First-principles data

crystal & symmetry & functional & result \\
\hline
potassium rubidium aluminum selenide (KRbAl2Se4) & Pm, No. 6 & HSE06 & calculated bandgap energy 3.54 eV \\
Ni-Au-In compound NiAuIn4 & P4/mmm, No. 123 & WC & formation enthalpy -0.13 eV per atom \\